| compound | symmetry | system | theory | theoretical band-gap energy [eV] |
|---|---|---|---|---|
| TiAu4 | I4/m | under biaxial strain of +1% in the (001) plane | HSE06 | 0.0 |
| ScTiPd6 | P4/mmm | (001) in-plane biaxial strain of +2%, no out-of-plane cell relaxation | r2SCAN | 0.0 |